Simulation summary

1. perovskite cell of 4 SrTiO3 units with co-substitution of 1 Ti by Y and 1 O by F, stress-free P1 cell, most stable ordering found, pseudocubic frame with a ≤ b ≤ c: DFT-LDA (remark: not checked against measurements; omits the quantum motion that keeps real SrTiO3 non-polar; includes local shifts around the defects) average polar displacement of Ti along a 0.008 Å, average Ti polar off-centering along b 0.012 Å, polar displacement parallel to c averaged over titanium sites 0.098 Å
2. bare GaSb(110) surface, reaction Be (adatom) + Ga (top layer) → Be (top layer) + Ga (adatom) (an adatom's exchange into the top layer), surface cell area 1.58 nm²: transition-state theory on RPBE//r²SCAN+rVV10 (remark: not checked against measurements) lg(k/s⁻¹) at 400 °C 11.9, lg(k/s⁻¹) at 550 °C 12.0, lg(k/s⁻¹) at 700 °C 12.1
3. diamond cubic Si in Fd-3m, N_Si-V_Si, total spin moment of 0 μB in the +1 charge state and 1 μB in the 0 charge state: DFT (r2SCAN) (remark: the carrier changes its orbital on the way; a real capture probably passes through an excited state; such barriers missed their lab check, and real ones can be far lower) Marcus barrier for conduction-band electron capture by the +1 charge state 0.56 eV, classical activation energy for hole capture at charge 0, from the CC diagram 0.02 eV, hole capture barrier from Marcus theory (initial charge state 0) 0.01 eV
4. ilmenite polymorph of CdTiO3, stress σ = 0: DFT (PBEsol) (remark: not checked against measurements; the ilmenite-type cell's phonons weren't tested) relative phase energy E − E(perovskite) -141.2 meV per formula unit
5. amorphous SiO2 with 4.1 OH per nm², butylphosphonic acid adsorbed, 1.45 nm² cell: transition-state theory on rev-vdW-DF2//r²SCAN+rVV10 (remark: not checked against measurements; one patch of a glass that a learned potential made; the slab has a lower form) Arrhenius activation energy E_a,des for desorption of the intact molecule, T = 250 °C 1.44 eV, log10[k_des,mol (s⁻¹)] at 150 °C 3.5, log10[k_des,mol (s⁻¹)] at 250 °C 6.8, log10[k_des,mol (s⁻¹)] at 350 °C 9.0, log10[k_des,mol (s⁻¹)] at 450 °C 10.6
6. amorphous Al2O3 with 7.2 OH/nm², reaction O-H* + MoO2Cl2 → O-MoO2Cl* + HCl at a full inhibitor layer of iodoethane (bound by EtI + H* → C2H5* + HI; 4.5 per nm²), 1.11 nm² surface unit cell: optB88-vdW//r²SCAN+rVV10 (remark: not checked against measurements; one patch of a glass that a learned potential made; the separated products may be too high; the slab has a lower form) ΔE_rxn (separated reactants → separated products) -0.48 eV
7. La,Ce-codoped m-HfO2 (P21/c), 12.5% La and 6.25% Ce per cation site, compensating V_O on 3.12% of O sites, zero external stress, random alloy modelled by one Hf26La4Ce2O62 SQS: HSE06 on r²SCAN+rVV10 geometries (remark: not checked against measurements; the polar phase is strongly distorted) energy referenced to the polar Pca21 structure 18.2 meV per formula unit
8. missing N atom near the interface of a Si2N2O film on Si(001), 2.6 Å into the amorphous Si2N2O from interface 2, site bonded to 3 Si, E_F at the VBM of Si, vs. N2 molecules: HISS (remark: one site in one model; the defect moves or rebonds away from this site; not checked against measurements) defect formation energy E_f for q = +1 2.74 eV
9. a-InGaO (In:Ga = 3:1), O atom (bonded to 3 In at 2.10 to 2.27 Å), undefected host, quenched structure no. 1: HSE06 on r²SCAN geometries (remark: such values missed their lab check; a learned potential made the glass) C_Q (e²qQ/h) of ¹⁷O 5.12 MHz
10. amorphous indium gallium zinc oxide with an atomic ratio of In:Ga:Zn = 3:1:1, O atom (bonded to 4 In; 3.75 Å from the defect) at an O vacancy (charge 0; the missing O was bonded to 2 In and 1 Zn; nearest metals In at 2.0 Å, Zn at 2.1 Å, In at 2.6 Å, In at 2.7 Å and Ga at 3.4 Å): HSE06 on r²SCAN geometries (remark: such values missed their lab check; a learned potential made the glass; it may ionize in a larger cell) C_Q (e²qQ/h) of ¹⁷O -2.79 MHz
11. CO2 adsorbed on bare Si0.5Ge0.5(100), with buckled dimers (p(2×2)), coverage 0.82 per nm², intact: r²SCAN+rVV10 (remark: one random arrangement of the alloy) shortest C_ads–Ge_surf bond distance 2.08 Å, shortest O_ads–Si_surf bond distance 1.73 Å, largest change in C-O bond length on adsorption 0.211 Å
12. α-GaN, Ge_Ga-V_Ga, charge -1, spin 1/2, about Cs symmetry, nucleus: N with 4 Ga at 1.94 to 1.97 Å, 2.97 Å from the atom with the most spin: DD-PBE0 on HSE06 geometries ¹⁴N isotropic hyperfine coupling constant 4.45 MHz, dipolar hyperfine coupling T of ¹⁴N (A∥ = A_iso + 2T) 2.26 MHz, ¹⁴N nuclear quadrupole coupling constant 0.13 MHz, Voronoi spin population of the atom 0.039 electrons